DFT results

When YNbO3 in Pca21 is calculated with r2SCAN+rVV10, the net spin moment is 0.0 μB per atom.
When Al2Ge3O9 in C2/c, #15 is calculated with hybrid DFT (HSE06), the net spin moment is 0.0 μB per atom.
When Cu2Pa4O11 in C2/c is calculated with r2SCAN+U, the net spin moment is 0.0 μB per atom.
When AlCH in P4/nmm, #129 is calculated with r2SCAN+rVV10, the net spin moment is 0.0 μB per atom.